{"formula": "inverse perovskite Ti3InC", "xc": "MACE-MPA-0 (machine-learned potential)", "bulk modulus [GPa]": 122}